DFT results

| Compound | Symmetry | Theory | Remark | Result | measured |
|---|---|---|---|---|---|
| (10-10) hexagonal Zn₂Ga₂O₅ surface | P6₃/mmc | r2SCAN meta-GGA | - | valence band maximum below the vacuum level 6.2 eV | - |
| Sc3GeS2 | P6322 | r2SCAN meta-GGA | - | V/N 19 Å³/atom | - |
| (010) orthorhombic SmZrO₂N surface | Pmn2₁ | the study of adsorption in HSE06+D4 (starting from r²SCAN's structures) | - | adsorption energy E_ads of CO calculated using HSE06 with the D4 dispersion correction -0.48 eV | - |
| rhombohedral LiTaO₂ | R3m | DFT (PBEsol) | - | magnetic moment per atom 0.0 Bohr magnetons per atom | - |
| rhombohedral CaY₂Te₄ | R-3m | r²SCAN+rVV10 | - | crystallographic density D_x 5.11 g cm⁻³; decomposition energy (negative if stable) 52 meV/atom; crystal binding energy relative to isolated atoms 4.69 eV/atom | - |
| rhombohedral Nd₂LuPt₂ | R-3 | r2SCAN meta-GGA | - | V/N 25 Å³/atom | - |
| monoclinic Co₄NiPt | C2 | r2SCAN meta-GGA | - | maximum local magnetic moment 2.01 Bohr magnetons; magnetization 1.41 T; unsigned degree of spin polarisation at E_F 63 %; energy of the lowest non-ferromagnetic order relative to the ferromagnetic state 34 meV per magnetic atom | - |
| stannite Cu₂CdSnS₄ | I-42m | HSE06 hybrid DFT | - | theoretical band gap 1.1 eV | band gap = 1.4 eV (tetragonal) |
| rhombohedral AuSnAsTe | R3m | r²SCAN+rVV10 | - | V/N 30 Å³/atom | - |
| orthorhombic Co₂Ni₃Zn₂Ga₂Ge₂ | Immm | r2SCAN meta-GGA | - | magnetic moment per atom 0.0 Bohr magnetons per atom | - |
| hexagonal La₃Mg₃Ni₂Cu | P-62m | r2SCAN meta-GGA | - | V/N 23 Å³/atom | - |
| Ta3Ir4Al2Sb3 | P-42m | a fit to the RPA's screening (on r²SCAN's bands) | - | range-separation parameter μ 1.39 Å⁻¹ | - |
| TlGd4Al3Nb2O16 | P21/c | HSE06 hybrid DFT | - | theoretical min. direct gap 4.10 eV | - |
| Nb3Se2S4 | P42/n | r2SCAN meta-GGA | - | enthalpy of formation -1.0 eV/atom | - |
| ZrNiAs | Pnma | r2SCAN meta-GGA | - | enthalpy of formation -1.0 eV/atom | - |
| (111) orthorhombic Li₄Sr₄Sb₃As surface | Pmn2₁ | r²SCAN+rVV10 | - | surface energy γ 0.8 J/m2 | - |
| Ti4RuO2 | I4/mmm | r2SCAN meta-GGA | - | bulk modulus K 206 GPa | - |
| rhombohedral Ag₅Hg₂ | R-3m | optB86b-vdW | - | enthalpy of formation 0.1 eV/atom | - |
| monoclinic Ba₁₆GdSc₁₄AlO₄₀ | Pm | r2SCAN meta-GGA | the magnetic order is undecided | magnetic moment per atom 0.1 Bohr magnetons per atom | - |
| Ti4Os5Ge | R-3m | r2SCAN meta-GGA | - | crystallographic density D_x 13.98 g cm⁻³; decomposition energy (negative if stable) -7 meV/atom; crystal binding energy relative to isolated atoms 6.99 eV/atom; density of states at the Fermi level 0.02 per eV per atom | - |
| tetragonal ReAlSi | P4/nmm | HSE06 hybrid DFT | - | theoretical band gap 1.0 eV | - |
| monoclinic NiH₄As₂O₈ | P2/c | r²SCAN+U | - | enthalpy of formation -1.3 eV/atom | - |
| orthorhombic Ac₄Be₃O₉ | P2₁2₁2₁ | HSE06 hybrid DFT | - | theoretical band gap 5.3 eV | - |
| (0001) trigonal BaBiSbO₆ surface | P312 | r2SCAN meta-GGA | perhaps lowered by a distortion | surface energy γ 1.6 J/m2 | - |